Simulation summary

We ran DD-RSH-CAM on a Zr-on-Ce substitution (Zr_Ce) in ceria (CeO2) (space group Fm-3m, #225) and found that its distance from the Zr atom to its nearest neighbour, O (charge +3) is 2.03 Å, its displacement of the Zr atom from the lattice site (charge +3) is 0.42 Å, its distance from the Zr atom to its nearest neighbour, O (charge +2) is 2.07 Å, its displacement of the Zr atom from the lattice site (charge +2) is 0.38 Å, its distance from the Zr atom to its nearest neighbour, O (charge 0) is 2.27 Å and its displacement of the Zr atom from the lattice site (charge 0) is 0.01 Å.